Computed values

Hf4IrRh3As4 (P-43m) was studied in MN15-L, where its hole mass (harmonic mean over directions) equals 0.266 m_e.
rutile SnO2 (-0.75% biaxial strain in the (100) plane) was studied in GLLB-SC, where its hole mass (harmonic mean over directions) equals 1.707 m_e.
Within r2SCAN meta-GGA, Sr2HfZrF12 (C222) is found to have a hole mass (harmonic mean over directions) of 3.234 m_e.
C4H4GaI3N2 (P-1) was studied in r2SCAN+D4 (remark: doubtful), where its hole mass (harmonic mean over directions) equals 2.216 m_e.
CH4 (I-43m) was studied in vdW-DF (remark: doubtful), where its hole mass (harmonic mean over directions) equals 2.507 m_e.
Within r2SCAN meta-GGA, Mg3Zn3S4Se2 (P3m1) (+2% uniaxial strain along [1-100], other dimensions held) is found to have a hole mass (harmonic mean over directions) of 0.504 m_e, an energy relative to the unstrained cell of 2.645 meV/atom and a uniaxial stress, positive in tension of 1.955 GPa.
Within DFT (PBEsol), PbI2 (Pnma) is found to have a hole mass (harmonic mean over directions) of 1.110 m_e, a shear modulus (Hill average) of 2.98 GPa, a Young's modulus (Hill average) of 8.10 GPa, a Poisson's ratio (Hill average) of 0.359 and a longitudinal speed of sound in a polycrystal of 1.519 km/s. Experiment gives PbI2 (CdI2 type, P-3m1) a shear modulus of 6.59 GPa (298 K, Hill average of single-crystal elastic constants, Brillouin scattering), a Poisson's ratio of 0.313 (298 K, Hill average of single-crystal elastic constants, Brillouin scattering) and a longitudinal speed of sound of 1.975 km/s (298 K, Hill average of single-crystal elastic constants, Brillouin scattering).
A sheet of Pb2SeTe (on the lattice of Sn2SeTe) was studied in DFT-LDA, where its hole mass (harmonic mean over directions) equals 0.088 m_e.
Within mTASK, MgGa2Se2S2 (C2) (remark: doubtful) is found to have a hole mass (harmonic mean over directions) of 0.752 m_e.
Within HSE06 hybrid DFT, BaLuO6I (P312) (remark: doubtful) is found to have a hole mass (harmonic mean over directions) of 1.541 m_e.
MgCdSeTe (R3m) was studied in DFT (PBEsol), where its hole mass (harmonic mean over directions) equals 0.246 m_e, its shear modulus (Hill average) equals 13.96 GPa, its Young's modulus (Hill average) equals 37.77 GPa, its elastic constant C11 equals 67.62 GPa and its elastic constant C12 equals 34.32 GPa.
Within DFT (PBEsol), Ga2Al4P3As3 (Pm) (-1% biaxial strain in the (001) plane) is found to have a hole mass (harmonic mean over directions) of 0.239 m_e, an energy relative to the unstrained cell of 2.426 meV/atom and a mean in-plane stress, positive in tension of -1.779 GPa.
Within r2SCAN meta-GGA, Na2SrMnP2O8 (P-3m1) (on the lattice of Na2BaMnP2O8) (remark: doubtful) is found to have a hole mass (harmonic mean over directions) of 3.199 m_e.
Within DFT (PBEsol), CsNaTlPO4 (I-4) (remark: doubtful) is found to have a hole mass (harmonic mean over directions) of 4.308 m_e.
Within PBEsol+D3(BJ), C3H6N8O6 (P-1) (remark: doubtful) is found to have a hole mass (harmonic mean over directions) of 3.674 m_e.
Ru2As3P (Pm) was studied in GLLB-SC (remark: doubtful), where its hole mass (harmonic mean over directions) equals 0.238 m_e.